* O vacancy with added F near the amorphous Al2O3/amorphous InGaZnO4 interface, 6.4 Å into the amorphous InGaZnO4 from interface 1: r2SCAN (remark: one site in one model; the defect moves or rebonds away from this site; a lower structure may be missing; not checked against measurements) binding energy with respect to atomic F (positive = exothermic binding) at EF = EV of amorphous InGaZnO4 2.64 eV, binding energy Eb referenced to an isolated F atom, positive for a bound state, for the Fermi level at the middle of the amorphous InGaZnO4 band gap 3.40 eV, energy released on binding a free F atom, with the Fermi level at the conduction-band minimum of amorphous InGaZnO4 4.15 eV
* F-decorated O vacancy near the interface of amorphous SiO2 on amorphous InGaZnO4 (interface model 2), 1.3 Å into the amorphous InGaZnO4 from interface 2: HISS (remark: one site in one model; a lower structure may be missing; not checked against measurements) binding energy with respect to atomic F (positive = exothermic binding) at EF = EV of amorphous InGaZnO4 2.22 eV, binding energy Eb referenced to an isolated F atom, positive for a bound state, for the Fermi level at the middle of the amorphous InGaZnO4 band gap 4.00 eV